Computed values

Within r²SCAN ΔSCF on r²SCAN+rVV10 geometries, a surface Zn atom (bonded to 3 O, and to O of the adsorbate; level with the adsorbate-free surface's top heavy atom) beside the adsorbed product of the step MeOH → OMe* + H* (MeOH dissociates at a bond to H) on bare wurtzite ZnO(10-10) (coverage 0.75 per nm²) (remark: the product may have lower forms) is found to have a Zn 2p3/2 relative binding energy (substrate line set to zero) of 0.60 eV, an initial-state Zn 2p3/2 chemical shift referenced to the substrate signal of 0.41 eV and a Zn 2p3/2 final-state shift vs. the substrate line of 0.19 eV.